First-principles data

Task: estimate the DFT-r2SCAN result for Zn5GeAs2S4 [#115].
Answer: bulk modulus B0 75 GPa

Q: What does DFT-r2SCAN give for the manganese titanium oxide MnTi2O4 [#58]?
A: The bulk modulus B0 is 176 GPa.

Task: estimate the DFT-r2SCAN result for Zn5As2S10 [C222].
Answer: bulk modulus B0 43 GPa

Task: estimate the DFT-r2SCAN result for the magnesium niobium oxide Mg6NbO8 [#67].
Answer: bulk modulus B0 164 GPa

Q: What does DFT-r2SCAN give for CuInTe2 [I-42d]?
A: The bulk modulus B0 is 49 GPa.
Measurements on CuInTe2 (I-42d) find a bulk modulus of 45.4 GPa (chalcopyrite).

Task: estimate the DFT-r2SCAN result for KSr3Ti2Ta2O12 [#166].
Answer: bulk modulus B0 186 GPa

Q: What does DFT-r2SCAN give for the cesium tantalum oxide CsTaO3 [#99]?
A: The bulk modulus B0 is 74 GPa.

Task: estimate the DFT-r2SCAN result for Sc4SbTeBr4 [#10].
Answer: bulk modulus B0 19 GPa

Task: estimate the DFT-r2SCAN result for the lanthanum molybdenum carbide La3MoC3 [#176].
Answer: bulk modulus B0 79 GPa

Q: What does r2SCAN+rVV10 give for the calcium titanium chloride CaTiCl6 [#148]?
A: The bulk modulus B0 is 27 GPa.

Task: estimate the DFT-r2SCAN result for the tungsten iridium boride W2IrB2 [#58].
Answer: bulk modulus B0 354 GPa

Task: estimate the r2SCAN+rVV10 result for the cesium bismuth antimonide Cs2BiSb [#4].
Answer: bulk modulus B0 13 GPa